tetragonal Hf2NbGa(110) surface [P4/mmm], 4.9 Å thick film by r2SCAN => DOS within ~0.2 eV of EF 1.120 states/eV per atom
rhombohedral Y3Sc2(11-20) surface [R-3m], 5.1 Å thick film by r2SCAN+SOC => DOS within ~0.2 eV of EF 2.357 states/eV per atom